* Cu3NpCl8 (No. 2): r²SCAN+rVV10 computed Eg (with SOC) 0.00 eV
* Ag8In2Ga3 (No. 10): r²SCAN real part of the dielectric constant at a wavelength of 633 nm -20, Im(ε) at 633 nm 18
* NaSr2IO6 (No. 14): r²SCAN mean Bader atomic volume of sodium 7.3 Å^3, mean Bader atomic volume of strontium 16.8 Å^3, mean Bader atomic volume of iodine 8.2 Å^3, mean Bader atomic volume of oxygen 14.5 Å^3
* Rh2Ir9Pt (No. 123): r²SCAN imaginary part of the interband dielectric function at 0.5 eV 117, imaginary part of the interband dielectric function at 0.75 eV 71, imaginary part of the interband dielectric function at 1 eV 49, imaginary part of the interband dielectric function at 1.25 eV 42, imaginary part of the interband dielectric function at 1.5 eV 38, imaginary part of the interband dielectric function at 2 eV 34